Calculated properties

amorphous HfO2 with 6.7 OH/nm², ethanethiol adsorbed, simulation cell cross-section 1.19 nm² by r2SCAN+rVV10 (remark: not checked against measurements; one patch of a glass that a learned potential made) => molecular adsorption energy (negative if bound) -0.96 eV
methyl-terminated amorphous SiO2 with residual OH (2.8 Si-CH3 and 1.4 OH per nm²), a model of SiOCH, bis(ethylcyclopentadienyl)ruthenium adsorbed on a full inhibitor layer of butanoic acid (bound by nPrCOOH + OH* → C4H7O2* + H2O; 0.7 per nm²), simulation cell cross-section 1.45 nm² by ωB97M-V//r2SCAN+rVV10 (remark: not checked against measurements; one patch of a glass that a learned potential made; the slab may have a lower form) => molecular adsorption energy (negative if bound) -0.78 eV
pristine TiN(100), WCl5 adsorbed on a full inhibitor layer of aniline (bound by aniline → C6H6N* + ½ H2; 4.5 per nm²), less one molecule per cell,, simulation cell cross-section 1.78 nm² by rev-vdW-DF2//r2SCAN+rVV10 (remark: not checked against measurements; the adsorbed precursor is ionized, so this holds only at about one per cell) => molecular adsorption energy (negative if bound) -0.86 eV
bare Cu(111) surface, HfCl4 adsorbed on a full inhibitor layer of 1,2,4-triazole (bound by triazole → C2H2N3* + ½ H2; 5.4 per nm²), simulation cell cross-section 1.48 nm² by optB88-vdW//r2SCAN+rVV10 (remark: not checked against measurements) => molecular adsorption energy (negative if bound) -1.70 eV